formula	system	theory	remark	result
clean aluminum (111) surface	ordered monolayer of the amine C12H27N (R-NH2 → RNH2*, R = dodecyl), 4.15 molecules per nm², 2 per cell	BEEF-vdW on rev-vdW-DF2 geometries	this kind of calculation missed its lab check; such changes were mostly too negative; a thicker slab binds a little more weakly; its size may be too small, as electrons may leak into the layer	work function difference (coated minus uncoated) -2.45 eV
bare Cu(110)	ordered monolayer of the carboxylic acid C7H6O2 (R-COOH → RCOO* + ½ H2, R = phenyl), 3.19 molecules per nm², 2 per cell	optB88-vdW on rev-vdW-DF2 geometries	this kind of calculation missed its lab check; such changes were mostly too negative; noisy by about 0.05 eV; a thicker slab binds a little more weakly	work function difference (coated minus uncoated) -0.53 eV
unpassivated (010) face of β-Ga2O3	ordered monolayer of C6H6O (R-OH → RO* + H*, R = phenyl, H* on a surface anion), 4.37 molecules per nm², 3 per cell	rev-vdW-DF2	this kind of calculation missed its lab check; such changes were mostly too negative	change in work function after coating, taken as the vacuum-level step with band bending neglected -0.90 eV
clean nickel (111) surface	ordered monolayer of the carboxylic acid C9H18O2 (R-COOH → RCOO* + ½ H2, R = octyl), 4.81 molecules per nm², 1 per cell	optB88-vdW on rev-vdW-DF2 geometries	this kind of calculation missed its lab check; such changes were mostly too negative; noisy by about 0.05 eV	work function difference (coated minus uncoated) -1.45 eV
bare (100)-oriented TiN surface	ordered monolayer of the phosphonic acid C6H6F9O3P (R-PO(OH)2 → RPO3H* + ½ H2, R = 1H,1H,2H,2H-perfluorohexyl), 3.2 molecules per nm², 2 per cell	optB88-vdW on rev-vdW-DF2 geometries	this kind of calculation missed its lab check; such changes were mostly too negative; noisy by about 0.05 eV	work function difference (coated minus uncoated) 1.57 eV
bare Rh(111)	ordered monolayer of the phosphonic acid C12H11O3P (R-PO(OH)2 → RPO3H* + ½ H2, R = biphenyl-4-yl), 4.6 molecules per nm², 2 per cell	BEEF-vdW on rev-vdW-DF2 geometries	this kind of calculation missed its lab check; such changes were mostly too negative	work function difference (coated minus uncoated) -1.96 eV
hydroxylated wurtzite ZnO(0001), with 5.6 bridging OH per nm²	ordered monolayer of the aminosilane C14H16F17NSi (O-H* + R-SiMe2(NMe2) → O-SiMe2R* + HNMe2, R = 1H,1H,2H,2H-perfluorodecyl), 2.22 molecules per nm², 2 per cell	BEEF-vdW on rev-vdW-DF2 geometries	this kind of calculation missed its lab check; the polar slab has an unscreened field; such changes were mostly too negative	change in work function after coating, taken as the vacuum-level step with band bending neglected 1.32 eV
bare tetragonal SrTiO3(001), TiO2-ended	ordered monolayer of the alcohol C8H18O (R-OH → RO* + H*, R = octyl, H* on a surface anion), 3.3 molecules per nm², 1 per cell	optB88-vdW on rev-vdW-DF2 geometries	this kind of calculation missed its lab check; such changes were mostly too negative	change in work function after coating, taken as the vacuum-level step with band bending neglected -0.67 eV
4H-SiC(0001), with one OH on each top Si atom	ordered monolayer of the aminosilane C10H17NSi (O-H* + R-SiMe2(NMe2) → O-SiMe2R* + HNMe2, R = phenyl), 2.04 molecules per nm², 1 per cell	r²SCAN+rVV10 on rev-vdW-DF2 geometries	this kind of calculation missed its lab check; on the hexagonally stacked one of this polytype's two terraces; such changes were mostly too negative; the uncoated slab has two close forms, which differ in work function; the reference surface relaxed to a lower form	change in work function after coating, taken as the vacuum-level step with band bending neglected -0.34 eV
bare Pt(111)	ordered monolayer of the alkyne C12H5F17 (R-C≡CH → RCC* + ½ H2, R = 1H,1H,2H,2H-perfluorodecyl), 2.5 molecules per nm², 1 per cell	optB88-vdW on rev-vdW-DF2 geometries	this kind of calculation missed its lab check; such changes were mostly too negative; noisy by about 0.05 eV	work function difference (coated minus uncoated) -0.63 eV
clean silver (111) surface	ordered monolayer of the carboxylic acid C12H24O3 (R-COOH → RCOO* + ½ H2, R = 11-hydroxyundecyl), 3.97 molecules per nm², 2 per cell	optB88-vdW on rev-vdW-DF2 geometries	this kind of calculation missed its lab check; such changes were mostly too negative; noisy by about 0.05 eV	work function difference (coated minus uncoated) -0.47 eV
bare (110)-oriented RuAl surface	ordered monolayer of the phosphonic acid C4H11O3P (R-PO(OH)2 → RPO3* + H2, R = butyl), 3.99 molecules per nm², 1 per cell	rev-vdW-DF2	this kind of calculation missed its lab check; r2SCAN+rVV10's magnetism here may be an artefact; such changes were mostly too negative	work function difference (coated minus uncoated) -1.35 eV